Simulation summary

formula & case & method & d$_{min}$(C_ads-Hf_surf) [Å] & largest change in Pt–C bond distance upon adsorption [Å] & largest change in C–H bond distance upon adsorption [Å] \\
\hline
Pt(MeCp)Me3 adsorbed on bare monoclinic HfO2(-111) & molecular adsorbate, areal density 0.76 nm⁻² & r2SCAN+rVV10 & 2.89 & -0.033 & 0.011 \\